[N12] In3Al2Sb2As3 (space group Imm2), (010) in-plane biaxial strain of +3%, no out-of-plane cell relaxation: strain energy = 18.78 meV/atom, average in-plane stress (σxx + σyy)/2 (tensile > 0) = 3.382 GPa
[SevenNet-l3i5 (machine-learned potential)] Cu2ZnGa2S5 (space group Cm), (010)-plane biaxial strain: -1.2%: strain energy = 2.233 meV/atom, average in-plane stress (σxx + σyy)/2 (tensile > 0) = -1.557 GPa
[PET-OMAD-S (machine-learned potential)] Sn6TeSe (space group Pmm2), (010)-plane biaxial strain: -0.8%: strain energy = 1.607 meV/atom, average in-plane stress (σxx + σyy)/2 (tensile > 0) = -1.188 GPa
[PET-OMAD-S (machine-learned potential)] ZrNiGe (space group Pnma), [100] axis strained uniaxially by +3%: strain energy = 7.375 meV/atom, uniaxial stress σ (positive in tension) = 5.206 GPa
[GGA-PBEsol] Mn3AlB4 (space group Pmmm), (001)-plane biaxial strain: +2%: strain energy = 10.63 meV/atom, average in-plane stress (σxx + σyy)/2 (tensile > 0) = 9.994 GPa
[r2SCAN meta-GGA] CdHg3Te4 (space group I-42m), +2% biaxial strain in the (100) plane, other dimensions held: strain energy = 7.107 meV/atom, average in-plane stress (σxx + σyy)/2 (tensile > 0) = 1.541 GPa
[r2SCAN+D3(BJ)] C4F6 (space group R-3m), (0001)-plane biaxial strain: +3%: strain energy = 1.062 meV/atom, average in-plane stress (σxx + σyy)/2 (tensile > 0) = 0.374 GPa
[MACE-MPA-0 (machine-learned potential)] SrB2S4 (space group R-3), (0001)-plane biaxial strain: +3%: strain energy = 11.20 meV/atom, average in-plane stress (σxx + σyy)/2 (tensile > 0) = 2.445 GPa
[DFT-LDA] NpCo2 (space group Fd-3m), (001)-plane biaxial strain: +0.75% (remark: doubtful): strain energy = 1.080 meV/atom, average in-plane stress (σxx + σyy)/2 (tensile > 0) = 1.764 GPa
[PET-OMAD-S (machine-learned potential)] V4CuNi3 (space group Fmm2), -0.75% biaxial strain in the (001) plane: strain energy = 1.566 meV/atom, average in-plane stress (σxx + σyy)/2 (tensile > 0) = -2.149 GPa
[PET-OMat-S+D3(BJ) (machine-learned potential)] SiH3F (space group P21/c), +2.25% shear, axes [001] and [010]: strain energy = 0.092 meV/atom, shear stress component = 0.058 GPa
[r2SCAN meta-GGA] YbScRh2Te2 (space group P-4m2), +0.5% biaxial strain in the (001) plane: strain energy = 0.547 meV/atom, average in-plane stress (σxx + σyy)/2 (tensile > 0) = 0.905 GPa
[r2SCAN-L] In2Al5Sb6As (space group R3m), -3% biaxial strain in the (0001) plane: strain energy = 19.74 meV/atom, average in-plane stress (σxx + σyy)/2 (tensile > 0) = -3.652 GPa
[PET-OMat-S (machine-learned potential)] FeCo3Pt (space group P21/m), +1.5% biaxial strain in the (001) plane, other dimensions held: strain energy = 6.358 meV/atom, average in-plane stress (σxx + σyy)/2 (tensile > 0) = 5.468 GPa
[r2SCAN meta-GGA] fergusonite YNbO4 (space group C2/c), -1.5% biaxial strain in the (010) plane: strain energy = 6.638 meV/atom, average in-plane stress (σxx + σyy)/2 (tensile > 0) = -5.533 GPa
[PET-OMat-S (machine-learned potential)] LiNbO3-type ZnSnO3 (space group R3c), (11-20)-plane biaxial strain: +1.5%: strain energy = 4.231 meV/atom, average in-plane stress (σxx + σyy)/2 (tensile > 0) = 3.746 GPa